At the MACE-MPA-0 (machine-learned potential) level, rhombohedral Lu4 O9 Sr3 [R3] shows a G_VRH of 56.64 GPa, an E_Hill of 146.5 GPa, a C11 of 209.9 GPa, a C12 of 93.69 GPa, a C13 of 55.64 GPa and a C33 of 234.2 GPa.